Crystal & Symmetry & Method & Result \\
\hline
In3Sn2 & Immm & DFT (r2SCAN) & average QTAIM atomic volume of In 25.8 Å^3; average QTAIM atomic volume of Sn 28.5 Å^3 \\
potassium calcium scandium bromide KCaScBr6 & P-31c & r²SCAN+rVV10 & average QTAIM atomic volume of K 22.0 Å^3; average QTAIM atomic volume of Ca 13.7 Å^3; average QTAIM atomic volume of Sc 10.4 Å^3; average QTAIM atomic volume of Br 41.9 Å^3 \\
indium gallium bromide In6Ga3Br14 & P3 & r²SCAN+rVV10 & average QTAIM atomic volume of In 30.6 Å^3; average QTAIM atomic volume of Ga 13.4 Å^3; average QTAIM atomic volume of Br 37.4 Å^3 \\
lanthanum cobalt platinum germanide La2CoPtGe4 & Amm2 & DFT (r2SCAN) & average QTAIM atomic volume of La 21.8 Å^3; average QTAIM atomic volume of Co 14.6 Å^3; average QTAIM atomic volume of Pt 23.0 Å^3; average QTAIM atomic volume of Ge 20.2 Å^3 \\
HfPd2Zn intermetallic & Fm-3m & DFT (r2SCAN) & average QTAIM atomic volume of Hf 12.8 Å^3; average QTAIM atomic volume of Pd 19.1 Å^3; average QTAIM atomic volume of Zn 13.0 Å^3 \\
C14H10N4O6Zn & P-1 & r²SCAN+rVV10 & average QTAIM atomic volume of Zn 9.1 Å^3; average QTAIM atomic volume of C 9.2 Å^3; average QTAIM atomic volume of O 16.0 Å^3; average QTAIM atomic volume of N 18.2 Å^3; average QTAIM atomic volume of H 4.1 Å^3 \\
FeNiPt intermetallic & Cc & DFT (r2SCAN) & average QTAIM atomic volume of Fe 10.1 Å^3; average QTAIM atomic volume of Ni 11.0 Å^3; average QTAIM atomic volume of Pt 17.4 Å^3 \\
Be2SeS & I-42d & DFT (r2SCAN) & average QTAIM atomic volume of Be 2.1 Å^3; average QTAIM atomic volume of Se 30.8 Å^3; average QTAIM atomic volume of S 28.0 Å^3 \\
Sc5TaCo6 & Immm & DFT (r2SCAN) & average QTAIM atomic volume of Sc 10.6 Å^3; average QTAIM atomic volume of Ta 15.8 Å^3; average QTAIM atomic volume of Co 19.0 Å^3 \\
Rh5AgIn4 intermetallic & P4/mmm & DFT (r2SCAN) & average QTAIM atomic volume of Rh 17.6 Å^3; average QTAIM atomic volume of Ag 15.9 Å^3; average QTAIM atomic volume of In 14.7 Å^3 \\
LaNiIr intermetallic & Imma & DFT (r2SCAN) & average QTAIM atomic volume of La 18.8 Å^3; average QTAIM atomic volume of Ni 13.6 Å^3; average QTAIM atomic volume of Ir 20.4 Å^3 \\
ScHfPd4Ga2 intermetallic & P-6m2 & DFT (r2SCAN) & average QTAIM atomic volume of Sc 11.0 Å^3; average QTAIM atomic volume of Hf 14.1 Å^3; average QTAIM atomic volume of Pd 20.1 Å^3; average QTAIM atomic volume of Ga 14.9 Å^3 \\